First-principles data

[PBEsol on rescaled r²SCAN geometries] cubic Cu in Fm3̄m, #225, Cl–Cl solute pair (both atoms on Cu lattice sites), 108-site supercell, 2.91 Å apart, on lattice sites 2.53 Å apart, sharing 2 host neighbours (remark: the same calculation in r2SCAN missed its lab check on indium's pairs in Cu and Ag; the interaction reaches far, so further shells and periodic images may matter): binding energy (positive if they attract) = 0.556 eV